| formula | symmetry | theory | remark | result |
|---|---|---|---|---|
| BaMg4 | No. 139 | DFT (r2SCAN) | - | plasma frequency 4.22 eV; r.m.s. Fermi speed 6.41 ×10⁵ m/s; ρ0 × λ 19.3 ×10⁻¹⁶ Ω m²; ωp,min 3.99 eV; maximum Drude plasma frequency 4.33 eV; ρλ product along the best axis 18.6 ×10⁻¹⁶ Ω m² |
| PrNi4Cd | No. 216 | DFT (r2SCAN) | 4f levels left out | calculated VBM–CBM gap 0.00 eV |
| Bi4SiTe7 | P-3m1 | r²SCAN+rVV10 | - | elastic stiffness constant C11 75.4 GPa; elastic stiffness constant C12 17.4 GPa; elastic stiffness constant C13 19.2 GPa; elastic stiffness constant C33 36.9 GPa; elastic stiffness constant C44 21.9 GPa; elastic stiffness constant C14 10.8 GPa |
| La2Pt3AgSn4 | No. 115 | DFT (r2SCAN) | - | ε1 at 633 nm 1.4; ε″(633 nm) 16 |
| CsCuBrCl | No. 63 | r²SCAN+rVV10 | - | mean Bader charge on cesium atoms 0.84 e; mean Bader charge on copper atoms 0.57 e; mean Bader charge on bromine atoms -0.66 e; mean Bader charge on chlorine atoms -0.74 e |
| CaP3 | C2/m | DFT (r2SCAN) | - | Pugh ratio (K/G) 1.81; speed of sound (longitudinal) 6.10 km/s; transverse sound velocity 3.44 km/s; mean sound velocity vm 3.83 km/s; Debye temp. 416 K; κph,min 0.96 W/(m·K) |
| K5AlGe8 | No. 166 | DFT (r2SCAN) | - | first-neighbor distance r(Ge–Ge) 2.50 Å; minimum Al–Ge interatomic distance 2.64 Å; minimum K–Ge interatomic distance 3.28 Å; first-neighbor distance r(K–K) 3.33 Å |
| CaScPt2Zn2 | No. 164 | DFT (r2SCAN) | - | ε2^inter(3 eV) 13; ε2^inter(5 eV) 5.5 |